First-principles data

| compound | symmetry | case | theory | remark | result | experiment |
|---|---|---|---|---|---|---|
| tetragonal SnCuO2 | P4mm, no. 99 | - | PBE+D3(BJ) | - | electronic density of states near the Fermi level (within about 0.2 eV) 0.456 states/eV per atom; mean Fermi speed 3.254 10⁵ m/s | - |
| monoclinic Sn2GeSiO8 | P2, no. 3 | - | RPBE+D3 | - | computed minimum vertical band gap 2.296 eV | - |
| beta-SrSi2 | - | (001) biaxial strain, ε = -0.75% | DFT-PBEsol | - | unit cell dimension a 4.365 Å; cell parameter along the c axis 13.79 Å; mass density 3.633 g/cc; mean NN distance 2.602 Å; distance from silicon to the closest atom in its first coordination shell 2.323 Å; longest Si bond length in the first coordination shell 2.456 Å | SrSi2 (α-ThSi2 type, I41/amd): a = 4.438, c = 13.83 Å (high-pressure high-temperature synthesised form, X-ray diffraction), density 3.51 g/cm³ (high-pressure high-temperature synthesised form, X-ray diffraction) |
| NbRuS4 | - | 2D sheet | rSCAN | - | workfunction 5.29 eV | - |
| Ga3Al2SbAs4 | R3m | - | DFT-PBE | - | average volume per atom 24.9 Å³/atom | - |
| cubic SnCsI3 | Pm-3m, no. 221 | under biaxial strain of -2.4% in the (111) plane, other dimensions fixed | DFT-r2SCAN | doubtful: the gap is so narrow that the bands may be crossed or inverted | computed minimum vertical band gap 0.035 eV | - |
| rhombohedral MgSiN2 | R-3m, no. 166 | - | DFT-PBE | - | enthalpy of formation -0.89 eV/atom | - |
| Pb2HgSeTe2 | P3m1 | - | rSCAN | - | average electron effective mass 0.40 m₀ | - |
| orthorhombic CdMgSSe | Pmm2, no. 25 | fixed MgZnSSe cell | DFT-PBEsol | - | computed E_gap 1.81 eV | - |
| tetragonal InPS4 | I-4, no. 82 | under biaxial strain of +1.5% in the (100) plane, other dimensions fixed | MACE-MPA-0 (machine-learned potential) | - | strain energy per atom 1.527 meV/atom; average of the two in-plane principal stresses (tension taken as positive) 0.619 GPa | - |
| orthorhombic TlV2Sr4O9 | Fmm2, no. 42 | - | PBE+U | - | enthalpy of formation -2.72 eV/atom | - |
| rhombohedral AgCo | R-3m, no. 166 | - | DFT-r2SCAN | - | magnetic moment 0.92 μB per atom | - |
| cubic MoGe | P2_13, no. 198 | - | PET-OMat-S (machine-learned potential) | without LO-TO splitting | ω_max(Γ) 297 cm⁻¹ | - |
| trigonal MoTaN2 | P-3m1, no. 164 | - | DFT-PBE | - | mass density 12.04 g/cc; mean NN distance 2.208 Å; unit cell dimension a 2.897 Å; cell parameter along the c axis 5.786 Å; mean bond length between the Ta site and its 6 nearest neighbours 2.217 Å | - |
| OsPSb | Pmn21 | - | PET-MAD-S 1.6 (machine-learned potential) | - | enthalpy of formation -0.28 eV/atom | - |
| cubic ordered Ge0.125Si0.875 | P-43m, no. 215 | under uniaxial strain of -2% in the [111] direction | Tersoff (force field) | - | average volume per atom 20.1 Å³/atom | - |
| monoclinic Ga2InScN4 | Pm, no. 6 | - | DFT-PBE | - | average volume per atom 13.4 Å³/atom | - |
| ScSbSe3 | - | 2D sheet | DFT-PBEsol | - | mean NN distance 2.709 Å; geometric thickness (center to center of the outermost atoms) 6.511 Å; unit cell dimension a 3.920 Å; mean first-shell distance at the Se site 2.794 Å | - |
| monoclinic ordered In0.4Ga0.6As | C2, no. 5 | -3.6% strain along the [100] axis, no transverse cell relaxation | DFT-PBEsol | doubtful | strain energy per atom 11.66 meV/atom | - |
| tetragonal CoRu2W | P4/mmm, no. 123 | - | DFT-PBEsol | - | average volume per atom 13.1 Å³/atom | - |
| CuSn2ZnO4 | P4mm | - | PBE+D3(BJ) | - | enthalpy of formation -1.04 eV/atom | - |
| tetragonal NbZrHf2O8 | P-4m2, no. 115 | (001) biaxial strain, ε = +1.2% | DFT-PBEsol | doubtful: the average over energy may be far from the value at the Fermi level itself, and can even change the other way | electronic density of states near the Fermi level (within about 0.4 eV) 0.254 states/eV per atom | - |
| InGaAlAs3 | Pmm2 | -0.75% uniaxial strain along [001] | DFT-PBEsol | - | harmonic average of the effective mass of holes over crystal directions 0.097 m₀ | - |
| monoclinic AgSbO2 | C2/m, no. 12 | - | DFT-PBEsol | - | mean bond length between the Sb site and its 5 nearest neighbours 2.179 Å | - |
| monoclinic Re2W2S4TeSe3 | Pm, no. 6 | 2 GPa | r2SCAN+rVV10 | - | electronic density of states near the Fermi level (within about 0.4 eV) 0.367 states/eV per atom | - |
| monoclinic Mo2Nb2Se5S | Pm, no. 6 | under biaxial strain of +2.4% in the (001) plane, other dimensions fixed | GFN1-xTB (tight binding) | - | computed E_gap 0.00 eV | - |
| rock-salt ScN | Fm-3m, no. 225 | (001) biaxial strain, ε = -1% | DFT-PBE | - | electronic density of states near the Fermi level (within about 0.2 eV) 0.025 states/eV per atom; strain energy per atom 3.254 meV/atom; average of the two in-plane principal stresses (tension taken as positive) -4.641 GPa | - |
| trigonal GaIn2P3 | P3m1, no. 156 | under uniaxial strain of +1.5% in the [0001] direction | GLLB-SC | - | average electron effective mass 0.10 m₀ | - |
| cubic ScTlIn2Br6 | Fm-3m, no. 225 | 8 GPa | SevenNet-0 (machine-learned potential) | - | average volume per atom 29.6 Å³/atom | - |
| orthorhombic ordered Ge0.5Si0.5O2 | Fmmm, no. 69 | - | rigid-ion Morse (force field) | - | average volume per atom 19.6 Å³/atom | - |
| cubic AlCr3N | Pm-3m, no. 221 | - | DFT-PBEsol | without LO-TO splitting | ω_max(Γ) 681 cm⁻¹ | - |
| rhombohedral InScY2N4 | R3m, no. 160 | - | DFT-r2SCAN | - | average volume per atom 13.3 Å³/atom | - |